First-principles data

Calculations on a two-dimensional (2D) nanosheet of GeTe with PBE yield a harmonic mean of the directional hole effective masses of 0.137 m0.
Calculations on Al3GaSbAs3 in R3m with PBEsol yield a harmonic mean of the directional hole effective masses of 0.158 m0, a Hill shear modulus of 36.78 GPa, a Hill Young's modulus EH of 93.05 GPa, a highest phonon frequency at q = 0 for the cell used in the calculation of 368.2 cm⁻¹ and an Al3GaSb4–Al3GaAs4 mixing energy (P-43m endmembers as reference) of 26.61 meV/atom.
Calculations on MgCdZn3S5 in R3m with PBE+D3(BJ) yield a harmonic mean of the directional hole effective masses of 0.537 m0.
Calculations on a two-dimensional (2D) nanosheet of Pb3Bi5SbTe12 with r2SCAN (remark: doubtful) yield a harmonic mean of the directional hole effective masses of 0.294 m0.
Calculations on a sheet of WMoS3Se in Cm (1 layer) with LDA (remark: doubtful) yield a harmonic mean of the directional hole effective masses of 0.506 m0.
Calculations on CdHg3I5Br3 in Pmm2 with PBE+D3(BJ) (remark: doubtful) yield a harmonic mean of the directional hole effective masses of 0.548 m0.
Calculations on a two-dimensional (2D) nanosheet of CdTeMoO6 in P-421m (2-layer-thick film) with r²SCAN+D3(BJ) yield a harmonic mean of the directional hole effective masses of 3.866 m0.
Calculations on MgZn2CdO4 in Pm with PBE yield a harmonic mean of the directional hole effective masses of 0.587 m0.
With PBE, we obtain for Cs6TeSF2 in Fm-3m a harmonic mean of the directional hole effective masses of 1.059 m0, a Hill shear modulus of 8.64 GPa, a Hill Young's modulus EH of 21.95 GPa and a highest phonon frequency at q = 0 for the cell used in the calculation of 200.7 cm⁻¹.
With PBE, we obtain for ScIn2AlGa2N6 in Cm a harmonic mean of the directional hole effective masses of 0.714 m0, a Hill shear modulus of 66.56 GPa, a Hill Young's modulus EH of 173.8 GPa, a highest phonon frequency at q = 0 for the cell used in the calculation of 698.3 cm⁻¹, a ScIn2Ga3N6–ScIn2Al3N6 mixing energy (Cm endmembers as reference) of -0.471 meV/atom and a Voigt-Reuss-Hill Poisson ratio ν_VRH of 0.305.
Calculations on In3Ga2P4As in R3m with LDA (remark: doubtful: the gap is so narrow that the bands may be inverted) yield a harmonic mean of the directional hole effective masses of 0.063 m0.
With r²SCAN+D4, we obtain for In6TeSSe4 in Cm a harmonic mean of the directional hole effective masses of 0.216 m0.
Calculations on Al2In2GaP5 in Pm with r²SCAN+D3(BJ)-ATM yield a harmonic mean of the directional hole effective masses of 0.268 m0.
With PBE, we obtain for MoCrO5S in Pm (remark: doubtful) a harmonic mean of the directional hole effective masses of 2.201 m0.
Calculations on La2YH6F3 in R-3m with revPBE (remark: doubtful) yield a harmonic mean of the directional hole effective masses of 0.243 m0.
With r2SCAN, we obtain for Ge2Bi2Se5 in P-3m1 a harmonic mean of the directional hole effective masses of 0.240 m0.